First-principles data

1. Fe2 Ge1 Mn2 Sc4 Si3 (space group Pm, #6), -1.5% (010) biaxial strain: GGA-PBEsol magnetic moment 0.42 μ_B/atom
2. S6 Ti1 V1 Zr1 (space group P3m1, #156), with the lattice vectors of HfZrVS6: LDA magnetic moment 0.11 μ_B/atom
3. Ga1 Mn2 N1 Ni1 (space group P4/mmm, #123): LDA magnetic moment 0.58 μ_B/atom
4. Hf1 Mn1 Sb2 (space group P-3m1, #164): TASK magnetic moment 1.13 μ_B/atom
5. Mn1 Ni2 Sb1 (space group Pm-3m, #221): r²SCAN magnetic moment 1.11 μ_B/atom; vs expt.: Mn1 Ni2 Sb1 (L2_1, Fm-3m): saturation moment per atom 0.88 μB
6. Fe1 Ga2 Hf2 (space group P4/mbm, #127): optB88-vdW magnetic moment 0.21 μ_B/atom
7. Ga1 Li2 Mn1 Se4 (space group P2/m, #10), with the lattice vectors of Li2ScMnSe4: GGA-PBEsol magnetic moment 0.45 μ_B/atom
8. Y3TiN (space group Pm-3m): N12-SX (remark: doubtful) magnetic moment 0.79 μ_B/atom
9. Ca3 Ce1 Pd4 (space group P4/mmm, #123): PBEsol+SOC magnetic moment 0.07 μ_B/atom
10. nickel metavanadate (space group Cmmm, #65), with the lattice vectors of NiTa2O6: r²SCAN magnetic moment 0.22 μ_B/atom
11. copper cobalt tin sulfide (space group Fmm2, #42): r²SCAN magnetic moment 0.00 μ_B/atom
12. Cu4 Ni1 S7 Si2 (space group C2, #5), pressurized to 1.5 GPa: HSE magnetic moment 0.14 μ_B/atom
13. Cr3 Pd1 (space group Pm-3n, #223), with the lattice vectors of V3Pd: SCAN+rVV10 magnetic moment 0.97 μ_B/atom
14. Cr1 Cu1 Pt6 (space group Fm-3m, #225), pressurized to 6 GPa: LDA magnetic moment 0.24 μ_B/atom
15. Au1 Bi2 Ni9 (space group P4/mmm, #123): GGA-PBEsol magnetic moment 0.07 μ_B/atom
16. Al2 Co3 (space group P4/mmm, #123), +0.5% (001) biaxial strain: GGA-PBEsol magnetic moment 0.39 μ_B/atom
17. cubic CuZrF6 (space group Fm-3m): r2SCAN+D3(BJ) magnetic moment 0.12 μ_B/atom
18. Cr2 Ga1 N1 (space group R3m, #160): OFR2 magnetic moment 1.06 μ_B/atom
19. S10 Sn4 V1 (space group P-3m1, #164): BEEF-vdW magnetic moment 0.07 μ_B/atom
20. Fe8 Ru1 (space group I4/mmm, #139): r²SCAN magnetic moment 2.38 μ_B/atom
21. potassium oxopentachloromolybdate(V) (space group I4mm, #107): LAK magnetic moment 0.11 μ_B/atom
22. Ni3 O4 Sr1 (space group Pm-3n, #223), with the lattice vectors of CaNi3O4: HSE03 magnetic moment 0.00 μ_B/atom
23. Co1 Mn3 Sn4 (space group P4/mmm, #123): SOGGA magnetic moment 1.16 μ_B/atom
24. Ag1 Au3 Co3 (space group I4mm, #107): v2-sregTM magnetic moment 0.75 μ_B/atom